Computed values

Hf5GaSn3 (P63/mcm), r2SCAN structure
functional: r2SCAN with spin–orbit coupling
product ρλ of resistivity and mean free path (constant mean free path, along a): 31.1 ×10⁻¹⁶ Ω m²
product ρλ of resistivity and mean free path (constant mean free path, along c): 14.1 ×10⁻¹⁶ Ω m²
product ρλ of resistivity and mean free path (constant mean free path, from the conductivity's mean over directions): 22.2 ×10⁻¹⁶ Ω m²